Simulation summary

r2SCAN predicts that CrPt9In2 (P4/mmm, #123) has a 5p orbital population per In atom (occupied states) of 2.1 and an occupied In 5p band centre relative to EF of -4.81 eV.
r2SCAN predicts that Rh2Ga3 (I4/mmm) has a 4d orbital population per Rh atom (occupied states) of 8.4, an occupied Rh 4d band centre relative to EF of -2.94 eV, a 4s orbital population per Ga atom (occupied states) of 1.0, an occupied Ga 4s band centre relative to EF of -7.37 eV, a 4p orbital population per Ga atom (occupied states) of 2.0 and an occupied Ga 4p band centre relative to EF of -4.70 eV.
r²SCAN+U gives SrLaMnSbO6 (Pc, #7) a 5s orbital population per Sb atom (occupied states) of 0.7, a Sb 5s-band center vs. VBM (occupied states) of -8.91 eV, a 5p orbital population per Sb atom (occupied states) of 1.0, a Sb 5p-band center vs. VBM (occupied states) of -5.71 eV, a 2p orbital population per O atom (occupied states) of 5.1 and an O 2p-band center vs. VBM (occupied states) of -3.30 eV.
r2SCAN gives Cu8Zn (I4/mmm, #139) a 3d orbital population per Cu atom (occupied states) of 9.8, an occupied Cu 3d band centre relative to EF of -3.12 eV, a 3d orbital population per Zn atom (occupied states) of 10 and an occupied Zn 3d band centre relative to EF of -7.74 eV.
r2SCAN gives MgPd (P4/mmm) a 4d orbital population per Pd atom (occupied states) of 9.7 and an occupied Pd 4d band centre relative to EF of -3.29 eV.
r2SCAN gives Fe2CoGe (F-43m) a 4p orbital population per Ge atom (occupied states) of 3.3 and an occupied Ge 4p band centre relative to EF of -4.76 eV.
r2SCAN predicts that BaMn2PN (Cmcm, #63) has a 5p orbital population per Ba atom (occupied states) of 6.0, a Ba 5p-band center vs. VBM (occupied states) of -14.03 eV, a 3d orbital population per Mn atom (occupied states) of 5.5, a Mn 3d-band center vs. VBM (occupied states) of -2.80 eV, a 3p orbital population per P atom (occupied states) of 4.5 and a P 3p-band center vs. VBM (occupied states) of -3.13 eV.
r2SCAN predicts that ZrNiSiP (P4/nmm) has a 4d orbital population per Zr atom (occupied states) of 3.3, an occupied Zr 4d band centre relative to EF of -2.76 eV, a 3d orbital population per Ni atom (occupied states) of 8.8, an occupied Ni 3d band centre relative to EF of -2.49 eV, a 3p orbital population per Si atom (occupied states) of 2.8 and an occupied Si 3p band centre relative to EF of -3.55 eV.
r²SCAN+U gives Fe9Ti3O16 (Pnnm) a 3d orbital population per Fe atom (occupied states) of 6.1, a Fe 3d-band center vs. VBM (occupied states) of -4.21 eV, a 3d orbital population per Ti atom (occupied states) of 1.9, a Ti 3d-band center vs. VBM (occupied states) of -5.13 eV, a 2p orbital population per O atom (occupied states) of 5.1 and an O 2p-band center vs. VBM (occupied states) of -4.50 eV.
r²SCAN+rVV10 predicts that C16H19BrN2O2 (P21, #4) has a 2p orbital population per C atom (occupied states) of 2.8, a C 2p-band center vs. VBM (occupied states) of -5.41 eV, a 1s orbital population per H atom (occupied states) of 0.7, a H 1s-band center vs. VBM (occupied states) of -5.56 eV, a 2p orbital population per O atom (occupied states) of 4.7 and an O 2p-band center vs. VBM (occupied states) of -3.43 eV.
r²SCAN+rVV10 gives C8H5FeNO2S (P21/m, #11) a 2p orbital population per C atom (occupied states) of 2.6, a C 2p-band center vs. VBM (occupied states) of -5.53 eV, a 2p orbital population per O atom (occupied states) of 4.4, an O 2p-band center vs. VBM (occupied states) of -6.79 eV, a 3p orbital population per S atom (occupied states) of 4.3 and a S 3p-band center vs. VBM (occupied states) of -1.70 eV.
r²SCAN+U predicts that Mg2Mn3O8 (P63mc, #186) has a 3d orbital population per Mn atom (occupied states) of 4.8, a Mn 3d-band center vs. VBM (occupied states) of -4.08 eV, a 2p orbital population per O atom (occupied states) of 5.1 and an O 2p-band center vs. VBM (occupied states) of -2.97 eV.
r²SCAN+rVV10 gives Mn2PtTe6 (P-31m, #162) a 3d orbital population per Mn atom (occupied states) of 5.5, an occupied Mn 3d band centre relative to EF of -3.42 eV, a 5d orbital population per Pt atom (occupied states) of 8.9, an occupied Pt 5d band centre relative to EF of -4.15 eV, a 5s orbital population per Te atom (occupied states) of 1.9 and an occupied Te 5s band centre relative to EF of -11.55 eV.
r²SCAN+U gives Rb2KPu3O12 (R-3m) a 5f orbital population per Pu atom (occupied states) of 4.8, a Pu 5f-band center vs. VBM (occupied states) of -1.98 eV, a 2p orbital population per O atom (occupied states) of 4.4 and an O 2p-band center vs. VBM (occupied states) of -2.28 eV.
r2SCAN gives Y2Co2Ge3 (Cmcm, #63) a 4d orbital population per Y atom (occupied states) of 2.3, an occupied Y 4d band centre relative to EF of -2.71 eV, a 3d orbital population per Co atom (occupied states) of 7.8, an occupied Co 3d band centre relative to EF of -2.26 eV, a 4s orbital population per Ge atom (occupied states) of 1.3 and an occupied Ge 4s band centre relative to EF of -9.23 eV.
r2SCAN predicts that Cs4RbU3O12 (Im-3m, #229) has a 5p orbital population per Cs atom (occupied states) of 5.9, an occupied Cs 5p band centre relative to EF of -6.56 eV, a 4p orbital population per Rb atom (occupied states) of 5.9, an occupied Rb 4p band centre relative to EF of -8.99 eV, a 6d orbital population per U atom (occupied states) of 1.8 and an occupied U 6d band centre relative to EF of -3.12 eV.